First-principles data

Ir(CH2CHCH2)3(ads) → Ir(CH2CHCH2)2(ads) + CH2CHCH2(ads) on mixed-terminated (Al/Ir) IrAl(110) was studied in rev-vdW-DF2 (remark: this method puts whole depositions too far uphill; a bond is so stretched that an adsorbate may be little more than its pieces), where its reaction energy (each species adsorbed separately) equals -2.77 eV.

Within ωB97M-V//r2SCAN+rVV10, the reaction SiPh(OMe)3 → SiPh(OMe)2* + OMe* (SiPh(OMe)3 = trimethoxy(phenyl)silane) on OH-terminated amorphous HfO2 (6.7 OH nm⁻²) (1.19 nm² cell) (remark: not checked against measurements; one patch of a glass that a learned potential made; other bonds change too) is found to have a reaction energy (from the separated reactants to the adsorbed products) of -1.66 eV.

The reaction Ru(PhEt)(Et-chd·H)* + H2 → Ru(Et-chd·H)(H2)* + PhEt on amorphous SiO2 with 4.1 OH sites per square nanometer on which Ru(PhEt)(Et-chd) has chemisorbed by Ru-O bond formation and H transfer from surface O-H to the Et-chd ligand (1.45 nm² cell) was studied in rev-vdW-DF2//r2SCAN+rVV10 (remark: not checked against measurements; one patch of a glass that a learned potential made; the precursor's own reaction is doubtful; the slab has a lower form), where its reaction energy (from the separated reactants to the separated products) equals 1.39 eV.

Within optB88-vdW//r2SCAN+rVV10, the reaction O-H* + Hf(NEtMe)4 → O-Hf(NEtMe)3* + HNEtMe (Hf(NEtMe)4 = tetrakis(ethylmethylamido)hafnium) on hydroxylated ZrO2(-111) in the monoclinic phase, with 4.5 bridging OH/nm² (1.33 nm² cell) (remark: not checked against measurements) is found to have a reaction energy (from the separated reactants to the adsorbed products) of -4.40 eV, a reaction energy (from the separated reactants to the separated products) of -2.94 eV and a desorption energy of the gaseous product of 1.45 eV.

the formation of Ta(NH2)* and (CH3)3CNH2* from Ta((CH3)3CNH2)(NH2)* on the N-terminated (10-11) facet of ε-phase TaN was studied in r2SCAN+rVV10//rev-vdW-DF2 (remark: this method puts whole depositions too far uphill), where its reaction energy (each species adsorbed separately) equals -0.25 eV.

Within rev-vdW-DF2//r2SCAN+rVV10, the etch step (*Ge)2(*GeCl)SiCl → the surface without it + SiCl2(g) (SiCl2 leaving, with its neighbour's Cl; Ge in place of three of the site's Si neighbours) on Si(100)-(2×1), with one Cl on each dimer atom (1.18 nm² cell) (remark: r2SCAN+rVV10 missed its lab check on desorption; for the first to leave a perfect terrace) is found to have a reaction energy (to the separated products) of 3.50 eV and a desorption energy of the gaseous product of 0.53 eV.

the reaction cyclo[C(CH2CH3)CHCH(O)CHCHCH]* → PhEt* + O* on Mo(111) (PhEt: ethylbenzene) was studied in rev-vdW-DF2 (remark: not checked against measurements), where its reaction energy (each species adsorbed separately) equals -1.14 eV.

Within r2SCAN+rVV10//rev-vdW-DF2, the elementary step RuO(CH2CHCHCH2)* + * → Ru(CH2CHCHCH2)* + O* on Ru(10-15) (remark: this method puts whole depositions too far uphill; a bond is so stretched that an adsorbate may be little more than its pieces) is found to have a reaction energy (each species adsorbed separately) of -0.50 eV.

The reaction O-H* + MoCl5 → O-MoCl4* + HCl at a full inhibitor layer of methanethiol (bound by MeSH + OH* → CH3S* + H2O; 4.5 per nm²), less one molecule per cell, on OH-terminated amorphous Al2O3 (7.2 OH nm⁻²) (1.11 nm² cell) was studied in optB88-vdW//r2SCAN+rVV10 (remark: not checked against measurements; one patch of a glass that a learned potential made; the slab has a lower form), where its reaction energy (from the separated reactants to the separated products) equals -0.40 eV.

the reaction CH3NH* → CH3N* + H* on Cu(111) was studied in rev-vdW-DF2 (remark: not checked against measurements), where its reaction energy (each species adsorbed separately) equals 0.31 eV.

the reaction CH3NCH* → CH3N* + CH* on Al/Ni-terminated NiAl(110) was studied in rev-vdW-DF2 (remark: not checked against measurements), where its reaction energy (each species adsorbed separately) equals -0.16 eV.

Within RPBE//rev-vdW-DF2, the surface reaction Mo((CH3)3CNH)(NH3)(ads) → Mo(NH3)(ads) + (CH3)3CNH(ads) on Mo/N-terminated β-Mo2N(001) (remark: this method puts whole depositions too far uphill) is found to have a reaction energy (each species adsorbed separately) of 0.46 eV.

Within optB88-vdW//rev-vdW-DF2, the reaction TiI3* → TiI2* + I* on Si-terminated C54-TiSi2(111) (remark: this method puts whole depositions too far uphill) is found to have a reaction energy (each species adsorbed separately) of 0.04 eV.

Within optB88-vdW//rev-vdW-DF2, O-assisted conversion of the EtCp ligand on Rh(211) (EtCp* + O* → cyclo[C(CHCH3)CHCHCHCH]* + OH*) (remark: not checked against measurements) is found to have a reaction energy (each species adsorbed separately) of -0.44 eV.

Within RPBE//r2SCAN+rVV10, the etch step *IrF + *F → IrF2(g) (the Ir is an adatom, and takes F from the terrace) on Ir(111) with 3.9×10¹⁴ F/cm² on its terrace (1.02 nm² cell) (remark: not checked against measurements; the product is barely a minimum) is found to have a reaction energy (to the adsorbed products, before desorption) of 0.66 eV.

Within HSE06-D3(BJ)//r2SCAN+rVV10, the reaction Mo(MeCp)(CO)2(NO) → Mo(MeCp)(CO)(NO)* + CO (Mo(MeCp)(CO)2(NO) = dicarbonyl(methylcyclopentadienyl)(nitrosyl)molybdenum) on Cu2O(100) surface bearing 5.6 bridging OH groups per nm², representing the native oxide of copper (1.43 nm² cell) (remark: not checked against measurements) is found to have a reaction energy (from the separated reactants to the adsorbed products) of 0.39 eV, a reaction energy (from the separated reactants to the separated products) of 0.30 eV and a desorption energy of the gaseous product of -0.10 eV.

The reaction Zr-O + H2O → Zr-OH + H-O of one molecule with one Zr-O bond in amorphous Zr2Al2O7 network (at one 2.06 Å bond picked as typical, with the attacked Zr bonded to 8 O, and the leaving O to 3 Zr at angles of 111° and 121° to the bond) was studied in PBE0-D3(BJ) on r2SCAN+rVV10 geometries (remark: the same calculation in r2SCAN+rVV10 missed its lab check on reaction energies; a learned potential made the glass; other bonds change too; the search is unsure in glasses with a metal; the attacked bond doesn't fully break), where its reaction energy (from the free gas and the empty glass, negative if favourable) equals 1.60 eV.

the reaction Mo(Cp)* + H* → Mo* + CpH* on Si-terminated tetragonal MoSi2(112) was studied in r2SCAN+rVV10//rev-vdW-DF2 (remark: this method puts whole depositions too far uphill), where its reaction energy (each species adsorbed separately) equals 2.23 eV.

cleavage of hydrogen from surface-bound Ta(C2H5)Cl4, with Ta(C2H4)Cl4 and H both staying adsorbed, on Al3Ta(110) terminated by aluminum was studied in RPBE//rev-vdW-DF2 (remark: this method puts whole depositions too far uphill), where its reaction energy (each species adsorbed separately) equals 0.54 eV.

the surface reaction NH2NH_ads → NHNH_ads + H_ads on HfN(100), Hf/N termination was studied in rev-vdW-DF2 (remark: not checked against measurements; the program warned about an electronic state), where its reaction energy (each species adsorbed separately) equals -0.29 eV.

The reaction H(g) + SiH3* → SiH2* + H2(g) (abstraction by a radical) at a surface Si atom on otherwise H-covered 4H-SiC(11-20) (a neighbouring C bears H, 1.07 nm² cell) was studied in RPBE//r2SCAN+rVV10 (remark: not checked against measurements), where its reaction energy (from the separated reactants to the separated products) equals -0.92 eV.

the reaction CH3C(CH)CH2* → CH3C(CH)CH* + H* on W(110) was studied in RPBE//rev-vdW-DF2 (remark: not checked against measurements), where its reaction energy (each species adsorbed separately) equals -0.53 eV.

Within HSE06-D3(BJ)//r2SCAN+rVV10, the reaction Cl* + H* → HCl(g) (recombinative desorption) at the two atoms of one dimer (Si-Cl and Si-H) on otherwise hydrogen-terminated silicon (001)-(2×1) with one tin atom just below the adsorption site (2.36 nm² cell) (remark: not checked against measurements) is found to have a reaction energy (to the separated products) of 2.93 eV.

The reaction BuSH → SH* + C4H9* (BuSH = butanethiol) on Co(0001), with a full layer of H in fcc hollows (0.84 nm² cell) was studied in optB88-vdW//r2SCAN+rVV10 (remark: not checked against measurements), where its reaction energy (from the separated reactants to the adsorbed products) equals 1.00 eV.